DFT results

Ag2GeTe3 (Cmc21, #36); r²SCAN; Γ-point frequency of the computational cell's topmost phonon branch: 232.4 cm⁻¹
Cs2SnZn2Te4 (C2/m, #12); HSE; softest optical mode frequency at q = 0 (negative if unstable): 38.45 cm⁻¹
BaZrN2 (I-42d, #122); SevenNet-0+D3(BJ) (machine-learned potential); arithmetic mean of the Voigt and Reuss shear moduli: 18.50 GPa; E_VRH: 50.80 GPa; elastic tensor component C11: 144.3 GPa; elastic tensor component C12: 65.38 GPa; elastic tensor component C13: 70.53 GPa; elastic tensor component C33: 57.40 GPa
Cs2AgAs (Cmcm, #63), +4.5% biaxial strain in the (001) plane; PET-OMAD-S (machine-learned potential); volume per atom: 37.0 Å³/atom
BaRhO6I (P312, #149), +2.25% shear strain between [11-20] and [0001]; r²SCAN; E_strain: 0.840 meV atom⁻¹; shearing stress: 0.767 GPa
Ge3Si2C (P3m1, #156), +2.4% biaxial strain in the (11-20) plane; r2SCAN+SOC; volume per atom: 18.8 Å³/atom
ScCuGa2 (R-3m, #166); r²SCAN; volume per atom: 16.8 Å³/atom
MgHg4S4Se (R3m, #160), -1.6% biaxial strain in the (0001) plane; HISS; volume per atom: 25.1 Å³/atom
Cs2CaClI3 (Immm, #71); MACE-MPA-0 (machine-learned potential); volume per atom: 47.7 Å³/atom
Sn3Ge5 (P-4m2, #115), +1.5% biaxial strain in the (110) plane; vdW-DF-C09; N(E) within ~0.2 eV of EF: 0.064 states/eV per atom
MnGaO3 (P63/mmc, #194); HSE; volume per atom: 10.4 Å³/atom
CsGeTeS2 (P1, #1); r²SCAN; a-axis length: 7.218 angstrom; lattice parameter b: 7.497 angstrom; cell parameter along the c axis: 7.607 angstrom; mass per unit volume: 3.655 g cm⁻³; nearest-neighbor distance averaged over all atoms: 2.521 angstrom; average Te nearest-neighbor distance: 2.555 angstrom
PbCd3S4 (I-42m); SevenNet-0+D3(BJ) (machine-learned potential); volume per atom: 27.4 Å³/atom
CsIn4Br5 (I4/m, #87); vdW-DF3-opt2; electron effective mass: 0.51 mₑ
K2Na2Cd4BiAs3 (I4mm, #107); PET-OMat-S (machine-learned potential); arithmetic mean of the Voigt and Reuss shear moduli: 10.25 GPa; E_VRH: 26.58 GPa; Γ-point frequency of the computational cell's topmost phonon branch: 158.6 cm⁻¹; E_mix (ref. KNaCd2Bi2 and KNaCd2As2, both P4mm): 18.18 meV atom⁻¹; Poisson's ratio from the Hill-averaged bulk and shear moduli: 0.296; speed of sound (longitudinal, polycrystalline): 2.697 km/s
ScZrTi2As2 (I4mm); TM; N(E) within ~0.2 eV of EF: 0.713 states/eV per atom
BaSrMg4As4 (C2/m); r²SCAN; volume per atom: 26.0 Å³/atom
TlNaCu2Se2 (P-3m1, #164); PET-OMat-S (machine-learned potential); arithmetic mean of the Voigt and Reuss shear moduli: 17.95 GPa; E_VRH: 46.94 GPa; elastic tensor component C11: 93.45 GPa; elastic tensor component C12: 45.27 GPa; elastic tensor component C13: 21.65 GPa; elastic tensor component C33: 42.33 GPa
GaTe (R-3m, #166), -0.75% uniaxial strain along [11-20]; HSE06+D3(BJ); computed bandgap: 0.51 eV; vs expt.: unstrained GaTe (C2/m): band gap 1.66 eV (298 K)
TeO3 (Pnnm, #58); optPBE-vdW (remark: without LO-TO splitting); highest Γ-point phonon frequency: 739 cm⁻¹
SrCu2Sn2 (C2/m, #12), +1% uniaxial strain along [001]; r²SCAN; computed bandgap: 0.00 eV
cubic ZnSe, -3% uniaxial strain along [001]; GGA-PBEsol; softest optical mode frequency at q = 0 (negative if unstable): 208.9 cm⁻¹
Sc3Bi2AgSe8 (R3m, #160); r²SCAN (remark: without LO-TO splitting); highest Γ-point phonon frequency: 284 cm⁻¹
LaYMn2Co2Sb4 (C222, #21); MACE-MPA-0 (machine-learned potential) (remark: doubtful: it relaxed to a cell whose proportions differ from the given one's by over 8%); softest optical mode frequency at q = 0 (negative if unstable): 31.97 cm⁻¹
CdHgZn3Te5 (R3m); r²SCAN; heat of formation: -0.47 eV per atom
PtCu2Al4 (Cmmm); sX-LDA; computed bandgap: 0.00 eV
KTlPbI4 (Cm); r²SCAN (remark: doubtful); hole effective mass mh* harmonically averaged over directions: 0.711 mₑ
RbLiBr2 (P4/nmm, #129); PET-MAD-S 1.6 (machine-learned potential) (remark: doubtful: the cell is unstable against strain in DFT); elastic tensor component C11: 21.03 GPa; elastic tensor component C12: 26.86 GPa; elastic tensor component C13: 4.81 GPa; elastic tensor component C33: 32.81 GPa; elastic tensor component C44: 4.58 GPa
Ga6AlAsSb6 (Imm2, #44), +1% uniaxial strain along [100]; HISS+SOC; volume per atom: 27.6 Å³/atom
AgGaSiSe4 (I-4); r²SCAN (remark: doubtful); hole effective mass mh* harmonically averaged over directions: 1.377 mₑ
AlSe (Pnnm); r2SCAN+D4; volume per atom: 26.2 Å³/atom
Ti2ZnGa (P4/mmm); SevenNet-0 (machine-learned potential); volume per atom: 15.4 Å³/atom